Simulation summary

| compound | symmetry | system | functional | remark | result |
|---|---|---|---|---|---|
| Ca-Zr co-doped h-BN-like AlN (8.33% Ca, 8.33% Zr of cation sites), constrained to be planar | - | lattice-matched in plane to wurtzite (0001), biaxially strained by -1%, one SQS supercell (Al40Ca4Zr4N48) | r²SCAN+rVV10 | - | effective coordination number of aluminum 3.3; average length of bonds to Al 1.816 angstrom; effective coordination number of calcium 4.4; average length of bonds to Ca 2.159 angstrom; effective coordination number of zirconium 4.1; average length of bonds to Zr 2.034 angstrom |
| (110) face of In0.5Ga0.5As with no preadsorbed species | - | etch step ClF3(g) → ClF (near the surface, with no covalent bond to it) + F (on 1 As) + F (on 1 In) (ClF3 breaking its Cl-F bond), 1.46 nm² surface cell | HSE06-D3(BJ)//r²SCAN+rVV10 | a lower product lies off this path; its k-points omit Γ, so the gap may be too wide; the alloy is an ordered stand-in | calculated band gap of the thin slab with adsorbed products, including surface states 1.97 eV |
| aqueous deprotonation step [AsO2(C2H3O2)(OH)]⁻ → [AsO3(C2H3O2)]²⁻ + H⁺ | - | ligand, in any protonation state: acetate | ωB97M-V/C-PCM//B3LYP-D4 with no outer waters and a literature proton hydration energy | the same calculation in ωB97M-V/SMD missed its lab check | acid dissociation exponent at 25 °C 14.9 |
| short-circuited TaN(111)/wz-Al0.86B0.14N(0001)/TaN(111) heterostructure with each electrode terminated by its Ta plane | - | 8 cation planes thick, ordered alloy (minority cations in zigzag chains), epitaxially strained rock-salt TaN, single polar domain, cation planes indexed along the polarization direction | r²SCAN+rVV10 | not checked against measurements; an interface reacted | average cation charge from Bader analysis in cation layer 1 2.35 e; average cation charge from Bader analysis in cation layer 2 2.36 e; average cation charge from Bader analysis in cation layer 3 2.36 e; average cation charge from Bader analysis in cation layer 4 2.36 e; average cation charge from Bader analysis in cation layer 5 2.36 e; average cation charge from Bader analysis in cation layer 6 2.36 e |
| Al-Sc compound Al2Sc | Fd-3m | freestanding 2.84 nm thick membrane with (111) surface orientation, made, slab of 25 atomic layers cleaved to leave Al 1.64 Å above the underlying Sc plane on each face | DFT-r2SCAN | this method missed its lab check on elements' work functions | work function 4.38 eV |
| 4H-SiC | P63mc | scandium atom occupying a silicon lattice site complexed with a magnesium atom occupying a silicon lattice site (ScSi–MgSi), 4H polytype, charge +1, spin 2, on the hexagonal site of Si and the quasi-cubic site of Si, about Cs symmetry, nucleus: C with 3 Si at 1.85 to 1.86 Å and 1 Mg at 2.15 Å, 6.63 Å from the atom with the most spin | PBEsol on HSE06 geometries | the ground state is unsure; not a gapped ground state in this method | A_iso(¹³C) 6.50 MHz; dipolar ¹³C hyperfine coupling constant T (A∥ = a_iso + 2T) 6.77 MHz; integrated spin magnetization in the atom's Voronoi volume 0.324 electrons |
| the reaction Ru(CO)5* → Ru(CO)4* + CO* on Ru(0001) precovered with 10.1 H per nm² | - | 1.59 nm² cell | harmonic transition-state theory on rev-vdW-DF2 | this method missed its lab check on clean surfaces' barriers; the search may have missed a lower arrangement of the layer; may be too fast, as any rise to the separated fragments isn't counted | log10(reaction probability per collision from the gas) at 300 °C, site blocking by the layer ignored 0.0 |
| wurtzite AlN | P63mc | Re on Al's site, net spin 0 μB at charge 0 and 1 μB at charge -1, in a metastable form at charge -1 | DD-r²SCAN | such values missed their lab check | full width at half maximum of the emission band at 0 K for electron capture at charge 0 0.51 eV; free-to-bound emission linewidth at 0 K (hole capture in charge state -1) 0.55 eV |